Calculated properties

Within r2SCAN+rVV10, PbGeS2 in P21/c is found to have a formation energy per atom of -0.5 eV/atom.
Fe4Ni5Zn in P4/m was studied in DFT (r2SCAN), where its formation energy per atom equals -0.1 eV/atom.
TiV2O7 in R-3 was studied in r2SCAN+U+rVV10, where its formation energy per atom equals -2.6 eV/atom.
Within r2SCAN+rVV10, Al3GaSb4 in P-43m is found to have a formation energy per atom of -0.2 eV/atom.
Within DFT (r2SCAN), LiPtSc in F-43m is found to have a formation energy per atom of -0.7 eV/atom.
Within r2SCAN+rVV10, Hg2GeSe4 in P-42m is found to have a formation energy per atom of -0.3 eV/atom.
AlRuS2Sb in Pca21 was studied in r2SCAN+rVV10, where its formation energy per atom equals -0.7 eV/atom.
Within r2SCAN+rVV10, cesium hexafluorotantalate in R-3 is found to have a formation energy per atom of -3.6 eV/atom.
Ni27Sb20Sm12 in Pmm2 was studied in r2SCAN+rVV10, where its formation energy per atom equals -0.7 eV/atom.
Within DFT (r2SCAN), Ge4Mo3N9 in Pm is found to have a formation energy per atom of -0.3 eV/atom.
Within DFT (r2SCAN), AsHgP in P41212 is found to have a formation energy per atom of 0.0 eV/atom.
Within r2SCAN+rVV10, CdGe2I6 in R-3 is found to have a formation energy per atom of -0.4 eV/atom.